Simulation summary

Rb2Co2NiS4 (space group Fmmm, orthorhombic) was studied in r2SCAN+rVV10, where its maximum local spin moment equals 1.036 μ_B. Within r2SCAN meta-GGA, the (100) surface of InAu3Sn (space group Pmmn) (3.7 Å film) is found to have a work function φ of 4.50 eV. Within PET-MAD-S 1.6 (machine-learned potential), Pb4SnSe4Te(11-20) surface (space group R-3m, rhombohedral) (slab thickness = 4.3 Å) is found to have a surface formation energy of 0.20 J m⁻². ZnN6 (space group P1, triclinic) was studied in AM05, where its computed largest energy gap near the Fermi level equals 3.850 eV and its computed occupied-unoccupied gap equals 3.850 eV.